With HSE06, we obtain for Ba2SrZr2SnO9 (space group P-3m1) a calculated energy band gap of 5.53 eV.